First-principles data

| Compound | Symmetry | Theory | Remark | Heat of formation [eV/atom] |
|---|---|---|---|---|
| SnGeSb4Te8 | Cm | PET-OMat-S (machine-learned potential) | doubtful: it includes the strain energy of another functional's geometry | -0.13 |
| Ga-Hg compound GaHg | No. 198 | DFT-LDA | doubtful: it includes the strain energy of another functional's geometry | 0.12 |
| Ga₃P₂N | No. 36 | r2SCAN meta-GGA | - | -0.46 |
| LaPtInSi₂ (lanthanum platinum indium silicide) | No. 25 | DFT (PBEsol) | doubtful: it includes the strain energy of another functional's geometry | -0.67 |